With r2SCAN+rVV10, we obtain for In16BAs15 [I-43m] an atomic volume of 27.4 Å³/atom.